* N substituting for C close to the interface of SiO2 with the polar 4H-SiC surfaces, 3.9 Å deep in 4H-SiC from interface 1, SiO2 on the (0001) Si face, 4-fold Si-coordinated site: HSE06 (remark: one site in one model; a metastable level; a charge may be bound only by the small cell; this method missed its lab check) ε(0/-1) − E_VBM, 4H-SiC 3.08 eV, (0/-1) level below EC of 4H-SiC 0.05 eV, 0/-1 CTL referenced to the VBM of amorphous SiO2 5.21 eV, trap level (0/-1) below EC of a-SiO2 2.27 eV